Calculated properties

DFT (PBEsol) predicts that Ba₂ZrSnO₆ in P4/mmm (under biaxial strain of +0.5% in the (001) plane) (remark: doubtful) has a hole mass (harmonic mean over directions) of 1.166 m_e.
HSE06@PBE predicts that HfSn₃O₈ in Cmmm (pressurized to 4.5 GPa) has a calculated smallest direct gap of 2.775 eV.